DFT results

rhombohedral ordered Sn<sub>2.5</sub>Ge<sub>0.5</sub>C<sub>2</sub> (R3m) by r2SCAN => density of states within about 0.2 eV of the Fermi level 0.294 states/eV per atom